Computed values

According to r2SCAN, Ag2ZrTeO6 (R-3) has an electron mass (in the ab plane) of 0.36 m_e and an electron mass (along c) of 0.38 m_e.
At the r2SCAN level, ErAcO3 (erbium actinium oxide) (Pnma) shows an electron mass (along b) of 0.35 m_e, an electron mass (along a) of 0.36 m_e and an electron mass (along c) of 0.38 m_e.
According to r2SCAN, KPuGeO5 (C2/c) has an electron mass (along c) of 6.4 m_e.
According to r2SCAN, Y3RhO6 (yttrium rhodium oxide) (R-3) has an electron mass (in the ab plane) of 4.2 m_e and an electron mass (along c) of 5.0 m_e.
According to r2SCAN+rVV10, K4IBr3 (Cmmm) has an electron mass (along a) of 0.38 m_e, an electron mass (along b) of 0.38 m_e and an electron mass (along c) of 0.39 m_e.
According to r2SCAN, CeThN2Te (I4mm) has an electron mass (in the ab plane) of 33 m_e and an electron mass (along c) of 11 m_e.
According to r2SCAN+rVV10, NaAuBr4 (sodium gold bromide) (P2_1/c) has an electron mass (at 10° from c) of 0.62 m_e, an electron mass (at 10° from the normal to the bc plane) of 0.80 m_e and an electron mass (along b) of 3.0 m_e.
According to r2SCAN, RbK2TcO4 (rubidium potassium technetium oxide) (I-42m) has an electron mass (in the ab plane) of 1.7 m_e and an electron mass (along c) of 3.7 m_e.
According to r2SCAN, weberite-type Dy3TaO7 (C222_1) has an electron mass (along c) of 0.85 m_e, an electron mass (along b) of 2.3 m_e and an electron mass (along a) of 3.7 m_e.
At the r2SCAN+U level, Mn7(HPO4)4(PO4)2 (P-1) shows an electron mass (at 5° from [110]) of 0.47 m_e, an electron mass (at 12° from [1−10]) of 0.49 m_e and an electron mass (at 8° from the normal to the ab plane) of 0.52 m_e.
According to r2SCAN+rVV10, USnF6 (uranium tin fluoride) (P2/c) has an electron mass (at 3° from [101]) of 13 m_e.
According to r2SCAN+rVV10, Ca3Al2Sb4 (calcium aluminum antimonide) (Pnnm) has an electron mass (along c) of 0.12 m_e, an electron mass (along b) of 1.0 m_e and an electron mass (along a) of 1.4 m_e.
At the r2SCAN level, Mg6CdZnO8 (magnesium cadmium zinc oxide) (P4/mmm) shows an electron mass (in the ab plane) of 0.30 m_e and an electron mass (along c) of 0.31 m_e.
At the r2SCAN+U+rVV10 level, CrH2P3O10·2H2O (P2/c) shows an electron mass (along c) of 14 m_e and an electron mass (along b) of 15 m_e.
At the r2SCAN+rVV10 level, C4H10BClN2O (P-1) shows an electron mass (at 18° from a) of 1.0 m_e, an electron mass (at 16° from the normal to the ac plane) of 2.7 m_e and an electron mass (at 15° from c) of 4.9 m_e.
According to r2SCAN, Cd(SH)Cl (Pmn21) has an electron mass (along a) of 0.29 m_e, an electron mass (along b) of 0.31 m_e and an electron mass (along c) of 0.40 m_e.
According to r2SCAN+U, Mn2(CO3)3 (P1) has an electron mass (at 6° from [1−11]) of 1.3 m_e, an electron mass (at 20° from [110]) of 4.0 m_e and an electron mass (at 23° from [011]) of 10 m_e.
According to r2SCAN+U+rVV10, C4H6MnO5 (Pna2_1) has an electron mass (along a) of 2.7 m_e, an electron mass (along c) of 2.8 m_e and an electron mass (along b) of 3.7 m_e.
At the r2SCAN level, Ac3O4At (P4/mmm) shows an electron mass (in the ab plane) of 0.22 m_e and an electron mass (along c) of 0.95 m_e.
According to r2SCAN+rVV10, BaLaAuTe2Se (Cmcm) has an electron mass (along a) of 0.41 m_e, an electron mass (along c) of 0.83 m_e and an electron mass (along b) of 0.92 m_e.
At the r2SCAN+U level, FePaV2O6 (iron protactinium vanadium oxide) (P1) shows an electron mass (at 14° from a) of 13 m_e.
At the r2SCAN+rVV10 level, BaAu2GeS4 (I222) shows an electron mass (along a) of 0.27 m_e, an electron mass (along b) of 0.35 m_e and an electron mass (along c) of 0.42 m_e.
At the r2SCAN level, Sr3P2S8 (P-3m1) shows an electron mass (in the ab plane) of 0.41 m_e and an electron mass (along c) of 1.1 m_e.
At the r2SCAN+rVV10 level, Ba4N2ClF (R-3m) shows an electron mass (in the ab plane) of 0.57 m_e and an electron mass (along c) of 0.67 m_e.
At the r2SCAN level, Cs3As5O9 (P31m) shows an electron mass (in the ab plane) of 0.50 m_e and an electron mass (along c) of 1.4 m_e.
According to r2SCAN+rVV10, YHBr3 (P2/c) has an electron mass (along c) of 1.2 m_e, an electron mass (along b) of 5.1 m_e and an electron mass (normal to the bc plane) of 13 m_e.
According to r2SCAN, Fr2NaMnH6 (francium sodium manganese hydride) (P-3m1) has an electron mass (in the ab plane) of 1.4 m_e and an electron mass (along c) of 2.2 m_e.
According to r2SCAN, YIn(AsO4)2 (I-4m2) has an electron mass (in the ab plane) of 0.39 m_e and an electron mass (along c) of 0.36 m_e.
At the r2SCAN+rVV10 level, Y2In3UTe6 (yttrium indium uranium telluride) (C2/m) shows an electron mass (along a) of 0.37 m_e, an electron mass (along b) of 0.40 m_e and an electron mass (normal to the ab plane) of 3.8 m_e.
According to r2SCAN+rVV10, Sn5(BF4)F9 (P2_1/c) has an electron mass (at 9° from c) of 2.7 m_e, an electron mass (along b) of 7.4 m_e and an electron mass (at 9° from the normal to the bc plane) of 7.8 m_e.
According to r2SCAN+rVV10, C14H24N2O16S2 (P-1) has an electron mass (along a) of 12 m_e.
According to r2SCAN+rVV10, LiI (P63/mmc) has an electron mass (in the ab plane) of 0.53 m_e and an electron mass (along c) of 0.36 m_e.